Calculated properties

r2SCAN+U run on Mn₁₁Cu₇O₂₄ [P1], neutral Mn vacancy (V_Mn) finished: change of the net moment by a vacancy = -7 μB
r2SCAN+rVV10 run on Sn₂PtRb [Cmcm], neutral Sn vacancy (V_Sn) finished: change of the net moment by a vacancy = 0.00 μB
r²SCAN run on ZrMgO₃ [R3c], neutral Mg vacancy (V_Mg) finished: change of the net moment by a vacancy = 0.00 μB
r²SCAN run on In₆PdSr₂ [P3̄m1], neutral Sr vacancy (V_Sr) finished: change of the net moment by a vacancy = 0.00 μB
r2SCAN+U run on α-Cr₂O₃, neutral O vacancy (V_O) finished: change of the net moment by a vacancy = 0.00 μB
r2SCAN+rVV10 run on Ge₄Te₃Se [P2/c], neutral Se vacancy (V_Se) finished: change of the net moment by a vacancy = 0.00 μB
r2SCAN+U run on MgMnO3 [R-3], neutral Mn vacancy finished: change of the net moment by a vacancy = -7 μB
r²SCAN run on GaZn₂AgSe₄ [I4̄2m], neutral Ga vacancy (V_Ga) finished: change of the net moment by a vacancy = 1 μB
HSE run on BeCu₂GeTe₄ [I4̄], neutral Te vacancy (V_Te) finished: change of the net moment by a vacancy = 0.00 μB
r2SCAN+rVV10 run on ScBiS₂ [C2/c], neutral S vacancy (V_S) finished: change of the net moment by a vacancy = 0.00 μB
r2SCAN+U run on Ni₅HfO₁₀B₂ [Pnma], neutral O vacancy (V_O) finished: change of the net moment by a vacancy = 0.00 μB
r2SCAN+U run on Ti₅Cs₂O₁₁ [C2/m], neutral O vacancy (V_O) finished: change of the net moment by a vacancy = 2 μB
r²SCAN run on GaMnRbF₆ [P312], neutral Ga vacancy (V_Ga) finished: change of the net moment by a vacancy = -3 μB
r2SCAN+rVV10 run on AgY₂Te [Cmcm], neutral Ag vacancy (V_Ag) finished: change of the net moment by a vacancy = 1.07 μB
r²SCAN run on AlV₄C₃ MAX phase, neutral Al vacancy (Vac_Al) finished: change of the net moment by a vacancy = 0.00 μB
r2SCAN+rVV10 run on HgTeSe₂ [C2/m], neutral Te vacancy (V_Te) finished: change of the net moment by a vacancy = 0.00 μB